Calculated properties

At the DFT (r2SCAN) level, Cs₂GeTe₃ (space group C2/m, monoclinic) shows an E_f of -0.76 eV atom⁻¹.
According to DFT (r2SCAN), Na₂Li₂Sr₂CaSi₂N₆ (space group Cm, monoclinic) has an E_f of -0.92 eV atom⁻¹.
At the DFT (r2SCAN) level, B₇AsO₁₂ (space group P-1, triclinic) shows an E_f of -2.36 eV atom⁻¹.
According to r²SCAN+rVV10, Na₃Al₂H₆F₃ (space group P6₃/m, hexagonal) has an E_f of -1.25 eV atom⁻¹.
According to DFT (r2SCAN), Fe₂CoRhPd (space group I4mm, tetragonal) has an E_f of -0.14 eV atom⁻¹.
As measured, AlN (hexagonal, P63mc) has a formation enthalpy of -318 kJ/mol (298 K). According to DFT (r2SCAN), B1 AlN has an E_f of -1.46 eV atom⁻¹.
According to hybrid DFT (HSE06), Zn2Ta2NF11 (space group Fmmm) (no spin) has an E_f of -2.81 eV atom⁻¹.
According to r²SCAN+rVV10, Ba(O₂)₂ (space group P6₃/mmc, hexagonal) has an E_f of -1.29 eV atom⁻¹.